According to DFT-PBEsol, SiGe₃C₄ (Cm, no. 8) has a mean atomic volume of 11.5 Å³/atom.